Computed values

We ran r²SCAN ΔSCF on r²SCAN+rVV10 geometries on a surface Hf atom (bonded to 6 O, and to O of the adsorbate; 1.8 Å below the adsorbate-free surface's top heavy atom) beside intact adsorbed tBuOH on hydroxylated monoclinic HfO2(-111) surface (2.3 terminal OH/nm², 2.3 bridging OH/nm²) (adsorption density 0.76 nm⁻²) (remark: its lab check passed, but had no case like this; less sure for a transition metal in a compound) and found that its Hf 4f7/2 core-level shift with respect to the substrate line is 0.24 eV, its Hf 4f7/2 BE shift from the substrate line (initial-state part only) is 0.19 eV and its final-state (screening) contribution to the Hf 4f7/2 binding energy shift from the substrate line is 0.05 eV.